Task: estimate the r2SCAN+rVV10 result for the reaction O-H* + HfCl4 → O-HfCl3* + HCl at a full inhibitor layer of acetic acid (bound by AcOH + OH* → C2H3O2* + H2O; 3.4 per nm²), less one molecule per cell, on a-SiO2 slab with 4.1 surface OH per nm² (supercell area of 1.45 nm²) (remark: one patch of a glass that a learned potential made; the slab has a lower form).
Answer: Bader net atomic charge of the reacting O at the saddle point -1.50 e, Bader net atomic charge of the reacting H at the saddle point 0.44 e, Bader net atomic charge of the reacting Hf at the saddle point 2.55 e and Bader net atomic charge of the reacting Cl at the saddle point -0.47 e